[HSE06 hybrid DFT] Rb6MgSi8 (Pa-3): calculated energy gap = 2.46 eV